Computed values

Formula & Symmetry & Theory & Density of states at the Fermi energy including spin-orbit interaction [per eV per atom] & Atomization energy per atom with SOC [eV/atom] \\
\hline
C15 HfW2 & Fd-3m & DFT (r2SCAN) & 0.38 & 7.23 \\